double perovskite AlSr2SbO6
functional: r²SCAN with independent particles and HSE06's gap, at long wavelengths
static birefringence Δn (IPA): 0.000
independent-particle refractive index in the long-wavelength limit: 1.86